DFT results

Calculations on Sc on Si's site at the Si core of the 30° Shockley partial in SiC in F-43m (Burgers vector 1/6⟨112⟩, line along ⟨110⟩, glide plane (111), core structure: glide set, with its core atoms paired along the line, one defect per 12.3 Å of line) with DFT (r2SCAN) yield a d_min(Sc–X) in bulk, X = any neighboring atom, charge state -1 of 2.10 Å and a Lowdin charge of Sc, bulk defect in charge state -1 of 1.04 e. Calculations on the point defect Ti_La in hexagonal lanthanum oxide in #164 (charge 0, spin 1/2, about Cs symmetry, nucleus: O with 1 Ti at 1.91 Å and 3 La at 2.50 to 2.58 Å, 1.91 Å from the atom with the most spin, mean of 2 alike) with r2SCAN on HSE06 geometries yield a quadrupolar coupling constant χ of oxygen-17 of -0.17 MHz and a spin density integrated over the atom's Voronoi cell of -0.005 electrons. With hybrid DFT (HSE06), we obtain for the point defect Hf_Al in AlGa₃P₄ in #215 (ordered alloy) a d_NN(Hf–P) at q = +1 of 2.50 Å, an off-centre displacement of the Hf atom at charge +1 of 0.02 Å, a d_NN(Hf–P) at q = 0 of 2.51 Å, an off-centre displacement of the Hf atom at charge 0 of 0.00 Å, a d_NN(Hf–P) at q = -1 of 2.50 Å and an off-centre displacement of the Hf atom at charge -1 of 0.02 Å. With DFT (PBEsol), we obtain for a single Co adatom on Ru(0001) with 0.25 ML Au substituted into the top layer (remark: not checked against measurements; the added element's arrangement is assumed) a hopping barrier along the easiest diffusion direction of 0.989 eV. Calculations on the reaction O-H* + Co(acac)2 → O-Co(acac)* + Hacac (first ligand exchange) on α-cristobalite SiO₂(101) surface with a single-silanol density of 4.9 nm⁻² (1.63 nm² slab cell) with rev-vdW-DF2//r2SCAN+rVV10 (remark: r2SCAN+rVV10 missed its lab check on barriers) yield a transition-state energy relative to the adsorbed state of 0.40 eV, a reverse barrier from the adsorbed products of 0.01 eV and an energetic span δE, max(E_j − E_i) with state j after state i, desorption included of 1.29 eV. With transition-state theory on rev-vdW-DF2//r2SCAN+rVV10, we obtain for the etch step Cl2(g) → Cl (on a further Br) + Cl (on a further Ge), with the surface's Ge-Br parted, which frees BrCl (the first reaction of Cl2 near the Ge-Ge back bond of (*Ge)3GeBr) on Ge(111) capped by a monolayer of Br, one on each topmost Ge (lateral cell area of 1.25 nm²) (remark: r2SCAN+rVV10 missed its lab check on barriers; another bond may react more easily) a base-10 logarithm of the forward rate per unoccupied site in s⁻¹, from the gas at 1 Torr, 25 °C of -26.3, a base-10 logarithm of the forward rate per unoccupied site in s⁻¹, from the gas at 1 Torr, 250 °C of -13.8, a base-10 logarithm of the forward rate per unoccupied site in s⁻¹, from the gas at 1 Torr, 600 °C of -7.0, a log10 of the first-order rate constant in s⁻¹ for reaction of the adsorbed reactant at 25 °C of -19.1 and a log10 of the first-order rate constant in s⁻¹ for reaction of the adsorbed reactant at 250 °C of -5.8. With rev-vdW-DF2, we obtain for the reaction Ir(acac)3(g) + 9 O3(g) → Ir(s) + 15 CO(g) + 21/2 H2(g) + 9 O2(g) (acac: acetylacetonate) (remark: this method missed its lab check, putting depositions too far uphill) a ΔE_rxn (electronic) of -9.65 eV, a Gibbs free energy change at 200 °C for gaseous reactants and products each at 1 bar of -29.58 eV, a Gibbs free energy change at 300 °C for gaseous reactants and products each at 1 bar of -33.13 eV and a Gibbs free energy change at 400 °C for gaseous reactants and products each at 1 bar of -36.67 eV. With ωB97X-D3(BJ), we obtain for the entrance-channel complex of the gas-phase Mo(CH₂CHCH₂)₄ + AlH₃ → MoH(CH₂CHCH₂)₃ + AlH₂(CH₂CHCH₂) exchange reaction (spin multiplicity 1) a relative entropy at 298 K and 1 bar (vs. separated reactants) of -130.6 J/(mol K) and a net charge of the first reactant fragment from Hirshfeld population analysis of 0.23 e.